First-principles data

CaAg2SiTe4 [I-42m] by r2SCAN+rVV10 => crystallographic density Dx 5.10 g/cm^3